Calculated properties

According to r2SCAN + T-matrix and Boltzmann transport, interstitial H (H_i) in GaP (defects of charge +1 at 1 × 10²⁰ cm⁻³, no scattering by free electrons or holes) (remark: this method missed its lab check on dopants that give free carriers; the defect's scattering is probably a little low; rough, as an atom is too loosely held to be harmonic) has a lattice thermal conductivity at 300 K (free paths limited by boundaries to 20 nm) of 6.35 W/(m K), a lattice thermal conductivity at 300 K (free paths limited by boundaries to 100 nm) of 13.1 W/(m K) and a lattice thermal conductivity at 300 K (free paths limited by boundaries to 1000 nm) of 21.9 W/(m K).

According to r2SCAN+rVV10, the etch step (*Ge)2SiH2 + H(g) → (*Ge)SiH3 + *Ge• (H• breaking the Si-Ge back bond, from the Si side; once the site has reacted with 1 H2) on H-terminated Si0.5Ge0.5(100)-(2×1) surface with one H per dimer atom (1.22 nm² cell, Si site starting with 1.49 and 1.49 Å bonds to H and 2.38 and 2.38 Å bonds to Ge) (remark: one random arrangement of the alloy) has a zero-point correction to the reaction energy (from the separated reactants to the product) of 0.19 eV.

At the PBE0-D3(BJ) level, the gas-phase reaction In(OH) → In + OH shows a In-O distance to the leaving ligand in the reactant of 2.022 Å, a total Wiberg-Mayer bond order to the leaving ligand of 0.86, a relaxed force constant of the bond that breaks of 235 N/m, a Bader charge on the leaving ligand in the reactant of -0.71 e and an electronic dissociation energy to unrelaxed fragments of 401 kJ/mol.

At the LAK with a full core hole on r2SCAN geometries level, an O atom (neighbours Ga at 1.82 Å (which has 4 O), Ga at 1.86 Å (5 O), Zn at 2.07 Å (5 O)) in InGaZnO4 in a low-density amorphous state at 5.53 g/cm³ (defect-free quenched configuration #2, spectral broadening 1 eV, measured ZnO peak used as the energy calibration standard) (remark: such values missed their lab check; a learned potential made the glass) shows an onset of the O K-edge absorption (where the cross-section reaches 0.25 Mb) of 532.28 eV, a centroid of the O K-edge absorption (over 528 to 548 eV) of 538.81 eV, a peak energy of the O K-edge absorption (1st of 2 peaks) of 535.2 eV and a peak energy of the O K-edge absorption (2nd of 2 peaks) of 542.6 eV.